Calculated properties

formula	space group	system	method	result
FeSi-type RuSi	P213	-	DFT-HSE06	lattice thermal conductivity in its best direction at 300 K by the Boltzmann equation in HSE06 19.62 W/(m K)
CoScTe (cobalt scandium telluride)	F-43m	temperature: 300	DFT-HSE06	lattice thermal conductivity in its best direction at 300 K by the Boltzmann equation in HSE06 16.81 W/(m K); mean lattice thermal conductivity with one isotope of each element at 300 K by the Boltzmann equation in HSE06 17.65 W/(m K); share of the heat-carrying phonons' scattering that is by four-phonon collisions at 300 K by the Boltzmann equation in HSE06 4.7 %; free path beyond which half of the heat is carried at 300 K by the Boltzmann equation in HSE06 45.5 nm; lattice thermal conductivity along a at 300 K by the Boltzmann equation in HSE06 16.81 W/(m K); lattice thermal conductivity along b at 300 K by the Boltzmann equation in HSE06 16.81 W/(m K)